{"compound": "LaYTe₆", "space_group": "Amm2", "system": "two-dimensional (2D) nanosheet, 1-layer", "method": "PET-MAD-S 1.6 (machine-learned potential)", "remark": "doubtful: it includes the strain energy of another functional's geometry", "heat of formation [eV atom⁻¹]": -1.15}